Computed values

ωB97M-V//ωB97X-D3(BJ) predicts that gaseous TeCl(NEt2) (name: chloro(diethylamido)tellurium) has a ΔE_relax (anion, neutral geometry → anion geometry) of -1.21 eV. HSE06 on r2SCAN geometries predicts that an O atom (bonded to 2 Ga and 1 Zn; to 1 In, 2 Ga and 1 Zn without the defect; 2.62 Å from the defect) at an O vacancy holding two H (charge 0; as two H on metals; the missing O was bonded to 2 In, 1 Ga and 1 Zn; nearest metals Zn at 1.7 Å, Ga at 2.0 Å, In at 2.8 Å, In at 2.8 Å and In at 3.2 Å) in a-In–Ga–Zn–O with cation ratio In:Ga:Zn = 3:2:1 (remark: such values missed their lab check; a learned potential made the glass; includes a lasting rearrangement of the glass) has a C_Q(¹⁷O) of 5.05 MHz. r2SCAN+rVV10 gives Y/W co-substituted Pca2₁ ZrO2 (Y on 6.25% of cation sites, W on 3.12% of cation sites) (σ = 0, Zr29Y2WO64 SQS (one configuration), homogeneous P reversal through P4_2/nmc) (remark: this method missed its lab check; real films switch at far lower fields) a forward-switching intrinsic Ec, from the steepest gradient of the energy–polarization path of 8.6 MV/cm and a theoretical intrinsic coercivity from the steepest slope of the polarization-reversal path, backward of 8.5 MV/cm. LAK on r2SCAN geometries predicts that an O atom (bonded to 2 In and 2 Zn; 3.37 Å from the defect) at interstitial H (charge -1; as a hydroxyl; nearest metals Zn at 2.4 Å, Zn at 2.5 Å, Zn at 2.6 Å, Zn at 2.8 Å and In at 3.3 Å) in amorphous In-Zn oxide (In:Zn = 1:1) (remark: such values missed their lab check; a learned potential made the glass; it may ionize in a larger cell; metals trap two of the electrons, and in HSE06 such forms are almost never as stable as charge +1) has a C_Q(¹⁷O) of -0.97 MHz.